Simulation summary

Within a mean-field microkinetic model on rev-vdW-DF2 (worse than guessing on published processes), three-step thermal ALD of MoSi2 (Mo(CO)6 pulse, then Si2Cl6 pulse, then H2 pulse) on Si-terminated hexagonal MoSi2(10-11) (doses: 10 Pa for 2 s then 100 Pa for 10 s then 100 Pa for 10 s, with 5 s purges) (remark: this model missed its lab check; the model has no sink for the precursor's carbon, so any that stays limits growth; no growth of MoSi2; that may be false, as this functional puts deposition too far uphill) is found to have a net Mo growth per cycle (100 °C) of 0.00 atoms/nm², a net Si growth per cycle (100 °C) of 0.00 atoms/nm², a net Mo growth per cycle (200 °C) of 0.00 atoms/nm², a net Si growth per cycle (200 °C) of 0.00 atoms/nm², a net Mo growth per cycle (300 °C) of 0.00 atoms/nm² and a net Si growth per cycle (300 °C) of 0.00 atoms/nm².